Computed values

[HSE06] SiO2/Si3N4 stack, Si atom (bonded to 3 N at 1.72 to 1.75 Å and 1 Se at 2.29 Å; bonded to the added Se; 6.0 Å into the amorphous Si3N4 from the other interface) at an N dangling bond (backed by two Si) with Se in place of the N (charge +1; spin moment 1 μB; 5.5 Å into the amorphous Si3N4 from the interface) in a stack (remark: one small model of the interface): q_Si (IAO, ground state) = 1.31 e
[PBE0-D3(BJ)/SMD//B3LYP-D4] the aqueous cleavage of the Si-O bond of Si(OH)3-OSi(OSiH3)3 (a cluster model of SiO2) by water, 3 further explicit waters, in pure water, associative path (remark: this method missed its lab check; in ωB97M-V/SMD it lies below a neighboring minimum, so is no barrier from that side): first transition-state free energy referenced to the reactants at infinite separation (silicon–oxygen bond formation, 25 °C) = 51.9 kJ/mol, Gibbs free energy change from the isolated reactants to the second transition state (hydrogen transfer) at 25 °C = 73.9 kJ/mol, Gibbs free energy change at 25 °C on going from the separated reactants to transition state 4 (breaking of the Si-O bond) = 78.3 kJ/mol
[HSE06 on r2SCAN geometries] amorphous oxide of In and Zn in the atomic ratio 1:5, Zn atom (bonded to 4 O; 3.36 Å from the defect) at an O vacancy (charge +2; the missing O was bonded to 2 In and 2 Zn; nearest metals Zn at 2.0 Å, In at 2.4 Å, Zn at 2.6 Å, In at 2.9 Å and Zn at 3.3 Å) (remark: such values missed their lab check; a learned potential made the glass): C_Q(⁶⁷Zn) = 13.8 MHz
[RPBE//rev-vdW-DF2] reaction 5 Ti(CH3)2Cp2(g) + 9 SiH2I2(g) → Ti5Si3(s) + 10 CpH(g) + 6 SiHI3(g) + 5 C2H4(g) + 6 H2(g) (remark: this method missed its lab check, putting depositions too far uphill): electronic reaction energy ΔEr = 4.66 eV, ΔG at 200 °C with each gas at 1 bar = -4.63 eV, ΔG at 300 °C with each gas at 1 bar = -6.41 eV, ΔG at 400 °C with each gas at 1 bar = -8.16 eV
[r2SCAN+rVV10//rev-vdW-DF2] reaction H2* → 2 H* on Si-terminated NiSi2(111) precovered with 7.8 H per nm², simulation cell of 1.15 nm² in the surface plane (remark: not checked against measurements): surface reaction energy ΔE, each adsorbate in its own cell = 0.06 eV
[HSE06] 4H-SiC [P6_3mc, No. 186], germanium-vacancy pair (GeSi–VC), ground-state structure at each charge state q (remark: it may have changed its form; not checked against measurements): formation enthalpy change of the defect in charge state +1 with -2% equibiaxial strain in the (001) plane, Fermi energy at the valence-band edge = -99 meV
[harmonic transition-state theory on r2SCAN+rVV10//rev-vdW-DF2] H2O* + Br* → HBr* + OH* step on the (110) facet of tetragonal-phase MoSi2 with Mo/Si termination (remark: the same calculation in rev-vdW-DF2 missed its lab check on barriers): log10 of the forward rate constant in s⁻¹ at 200 °C, per site at unit coverages = 3.3, log10 of the forward rate constant in s⁻¹ at 300 °C, per site at unit coverages = 4.8, log10 of the forward rate constant in s⁻¹ at 400 °C, per site at unit coverages = 5.8, log10 of the reverse rate constant in s⁻¹ at 300 °C, per site at unit coverages = 12.8
[ωB97M-V//r2SCAN+rVV10] HfF4(100) with a single extra HfF4 formula unit, reaction Hf* + 4 F* + 3 SiH4(g) → HfH3F(g) + 3 SiH3F(g) at the added Hf atom (originally bonded to 6 F), lateral cell area of 1.52 nm² (remark: r2SCAN+rVV10 missed its lab check on which materials etch): overall ΔE per removed atom = 5.39 eV